Simulation summary

Calculations on Mo$_3$GeSi$_5$ in Cm with DFT-PBE yield a mean bond length between the Mo site and its 10 nearest neighbours of 2.640 Å.